Simulation summary

GaAs (gallium(III) arsenide) (I4mm), under 1.5 GPa
functional: LDA (VWN)
electronic density of states at the Fermi level N(EF): 0.468 states/eV per atom
⟨vF⟩: 7.856 10⁵ m/s

Ni (nickel) (P63/mmc), nonmagnetic calculation
functional: r²SCAN
electronic density of states at the Fermi level N(EF): 3.517 states/eV per atom
⟨vF⟩: 1.327 10⁵ m/s

LaCo2B2 (lanthanum cobalt boride) (I4/mmm)
functional: LDA
electronic density of states at the Fermi level N(EF): 0.448 states/eV per atom

Mn-Pd-Pt-Ni compound MnPdPtNi (Pmmm), under 4 GPa
functional: PBE
electronic density of states at the Fermi level N(EF): 0.816 states/eV per atom
⟨vF⟩: 3.449 10⁵ m/s
spin polarisation near the Fermi level: -6.81 %
maximum local spin moment: 3.606 Bohr magnetons

VSi (vanadium silicide) (Fm-3m)
functional: RPBE
electronic density of states at the Fermi level N(EF): 1.051 states/eV per atom
⟨vF⟩: 3.514 10⁵ m/s

Ti3Co3SiGe2 (P-62m)
functional: PBE
electronic density of states at the Fermi level N(EF): 0.889 states/eV per atom
spin polarisation near the Fermi level: 5.49 %
maximum local spin moment: 0.219 Bohr magnetons

Co-Fe compound CoFe (Cmm2), biaxially strained by +4.5% in the (010) plane
functional: WC
electronic density of states at the Fermi level N(EF): 1.043 states/eV per atom
spin polarisation near the Fermi level: -63.77 %
maximum local spin moment: 2.614 Bohr magnetons
lab value: unstrained CoFe (ordered CsCl type, Pm-3m): ordered moment 3.05 μB (for Fe, approximate)

Co2Cu2InAl (P-6m2)
functional: PBE
electronic density of states at the Fermi level N(EF): 0.525 states/eV per atom
spin polarisation near the Fermi level: -18.20 %
maximum local spin moment: 1.053 Bohr magnetons